- the reaction SiCl3CH3* → CH3* + SiCl3* on Ru(0001): rev-vdW-DF2 (remark: further bonds break past the saddle) C-Si separation at the saddle point for the dissociating bond 1.89 Å, absolute value of the transition-state imaginary frequency, frozen slab 19 cm^-1, transition-state net Bader charge of the adsorbate -0.21 e, ΔZPE‡ (forward) -0.06 eV
- EtCp–SiCl bond scission in adsorbed cyclo[C(CH2CH3)(SiCl)CHCHCHCH] on Ni/Si-terminated NiSi(111) (both fragments adsorbed): rev-vdW-DF2 C-Si separation at the saddle point for the dissociating bond 2.90 Å, absolute value of the transition-state imaginary frequency, frozen slab 30 cm^-1, transition-state net Bader charge of the adsorbate -0.86 e, ΔZPE‡ (forward) -0.03 eV
- the reaction SiH3CH3* → CH3* + SiH3* on Si-terminated MnP-type RhSi(011) (axes b < a < c): rev-vdW-DF2 C-Si separation at the saddle point for the dissociating bond 2.35 Å, absolute value of the transition-state imaginary frequency, frozen slab 483 cm^-1, transition-state net Bader charge of the adsorbate -0.03 e, ΔZPE‡ (forward) -0.06 eV
- the reaction SiBrCH3* → CH3* + SiBr* on Si-terminated TiSi(210) (axes b < c < a): rev-vdW-DF2 C-Si separation at the saddle point for the dissociating bond 3.12 Å, absolute value of the transition-state imaginary frequency, frozen slab 106 cm^-1, transition-state net Bader charge of the adsorbate -0.77 e, ΔZPE‡ (forward) -0.09 eV